Compound  System  Functional  Remark  ⁶⁹Ga quadrupolar coupling constant C_Q [MHz]  ∫(ρ↑ − ρ↓) dV over the atom's Voronoi cell [electrons]
GaN (gallium nitride)  V_N–Li_Ga, charge 0, spin 1/2, about Cs symmetry, nucleus: Ga with 4 N at 1.93 to 1.98 Å, 3.09 Å from the atom with the most spin, mean of 2 alike  r2SCAN on HSE06 geometries  this charge is never the stable one  10.4  0.005